(1 2 0)-oriented wurtzite-derived BeSiN₂ surface; r2SCAN+rVV10; surface energy per unit area 2.76 J m⁻²
(0001)-oriented Cu₂BaNaSb₂ surface (No. 164); r2SCAN+rVV10; surface energy per unit area 0.51 J m⁻²
(213̄1)-oriented Ni₄FeGd surface (No. 191); r²SCAN; surface energy per unit area 2.07 J m⁻²
(3 2 1)-oriented OsRu₃Si₄ surface (No. 229); GGA-PBEsol; surface energy per unit area 2.27 J m⁻²
(2 1 3)-oriented chalcopyrite SnBeAs₂ surface; r²SCAN (remark: may be polar); surface energy per unit area 0.96 J m⁻²
(1 1 0)-oriented Cd₂Li₃SiAs surface (No. 115); r²SCAN; surface energy per unit area 0.69 J m⁻²
(0001)-oriented Rb₂TeO₃ surface (No. 147); r²SCAN (remark: may be polar); surface energy per unit area 0.49 J m⁻²
RbKPdP2 (Cmcm), (110) surface; r2SCAN+rVV10; surface energy per unit area 0.38 J m⁻²